First-principles data

Th₃Ni₃Sb₄ [P-4m2, #115] was studied in r2SCAN, where its net magnetization equals 0.0 Bohr magnetons per atom. Within r2SCAN+rVV10, Cs₂S₂ [Immm, #71] is found to have a shear modulus μ of 3 GPa and an elastic modulus (E) of 7 GPa. Hf₃ZnC₂Bi [C2/m, #12] was studied in r2SCAN, where its cell volume per atom equals 17 Å^3/atom. Within r2SCAN, the (100) surface plane of In₂Cr₃O₁₂ [Pbcn, #60] (spin-paired calculation) is found to have an ionization energy of 8.1 eV. Ni₅Be₆ [Immm, #71] was studied in r2SCAN, where its enthalpy of formation equals -0.3 eV per atom. Within r2SCAN+rVV10, Pt₄Sn₄Te₃S [R3, #146] is found to have a ρ of 10.41 g/cm^3, an energy relative to competing phases of 47 meV/atom and a cohesive energy (E_coh) of 4.63 eV per atom. ZrTiBi [I4/mmm, #139] was studied in r2SCAN+rVV10, where its highest magnetic moment on any atom equals 0.82 μB, its spontaneous magnetization equals 0.00 T, its magnitude of the spin polarisation P at the Fermi energy equals 0.00 % and its energy gain of the FM state over the most stable alternative spin configuration equals -17.2 meV per magnetic atom. Ti₂ZnSb₃ [P4₂/nmc, #137] was studied in r2SCAN, where its highest magnetic moment on any atom equals 0.39 μB, its spontaneous magnetization equals 0.10 T, its magnitude of the spin polarisation P at the Fermi energy equals 17 % and its energy gain of the FM state over the most stable alternative spin configuration equals 7 meV per magnetic atom. Within r2SCAN, CsK₂Nb₃O₉ [P4mm, #99] is found to have a ρ of 4.61 g/cm^3 and a cohesive energy (E_coh) of 5.87 eV per atom. Within r2SCAN, RaRh2P4 [I4/mmm] is found to have a shear modulus μ of 55 GPa and an elastic modulus (E) of 142 GPa. Within r2SCAN, Sr₅In₄ [Pnma, #62] is found to have a shear modulus μ of 11 GPa and an elastic modulus (E) of 27 GPa. The (10-11) surface plane of LiScRh₄Ga₂ [R-3m, #166] was studied in r2SCAN, where its surface energy equals 1.9 J m-2.